DFT results

According to r²SCAN+U, Mn₂F₅ (C2, #5) has a density of 3.90 g/cm³ and an energy above competing phases of 20 meV/atom. In experiments on Mn2F5 (phase not stated), the density is 3.86 g/cm³ (powder, directly measured, not X-ray).